Calculations on the (110) surface of C15 NbCo2 in Fd-3m with r2SCAN yield a γ_surf of 2.78 J m⁻².

With r2SCAN, we obtain for Bi3Ti3O11 (1 1 1) in Pn-3 a γ_surf of 0.85 J m⁻².

Calculations on orthorhombic WB (1 5 0) with PBEsol yield a γ_surf of 3.07 J m⁻².

With r2SCAN, we obtain for Ni4GaSi7 (2 1 1) in P-43m (treated as non-magnetic) a γ_surf of 1.57 J m⁻².